First-principles data

Crystal; Symmetry; Case; Method; Result
tetragonal YNi2Al; #123; on the lattice of ScNi2Al; r²SCAN; "mean distance to the nearest neighbour 2.534 Å; mean distance from the Y site to its 14 nearest neighbours 2.882 Å"
orthorhombic Ta2NbVN4; #25; -; r2SCAN+SOC; density of states within about 0.2 eV of the Fermi level 0.054 states/eV per atom